[ωB97X-D3(BJ)] post-reaction complex of the gas-phase protolysis Ru(OH)₂F₃ + H₂O → Ru(OH)₃F₂ + HF, S = 1/2: r(Ru–F) of the scissile bond = 3.44 Å, bond order (Mayer) of the Ru–F bond broken on going from reactants to products = 0.03, r(H–O) of the scissile bond = 3.76 Å, bond order (Mayer) of the H–O bond broken on going from reactants to products = 0.00, Ru–O distance (bond formed in the reaction) = 1.81 Å, MBO of the Ru–O bond that forms in the reaction = 1.06
[ωB97X-D3(BJ)] gas-phase formation of RuH₃(O)F and AlH₂F from RuH₂(O)F₂ and AlH₃ via ligand exchange (remark: a species has a lower, rearranged form): internuclear separation of the reacting Ru–F bond in the first reactant = 1.87 Å, MBO(Ru–F) for the reacting bond in the first reactant = 0.75, q(Ru) (Hirshfeld, reactant 1) = 0.75 e
[ωB97X-D3(BJ)] gas-phase protonolysis transition state [RuOF₄ + HN(CH₃)₂ → RuO(N(CH₃)₂)F₃ + HF], singlet PES: breaking Ru–F bond length = 2.27 Å, MBO(Ru–F) for the breaking bond = 0.38, breaking H–N bond length = 1.32 Å, MBO(H–N) for the breaking bond = 0.37, length of the forming Ru–N bond = 2.01 Å, Ru–N Mayer bond order (forming bond) = 0.82